Simulation summary

ScCu5Ga2 [P4/mmm] by r2SCAN (remark: metallic, and in good metals electrons carry most of the heat) => Pugh's ratio B/G 2.62, longitudinal sound velocity 4.95 km/s, shear wave velocity 2.49 km/s, average acoustic velocity 2.79 km/s, T<sub>Debye</sub> 349 K, minimum phonon thermal conductivity 0.98 W/mK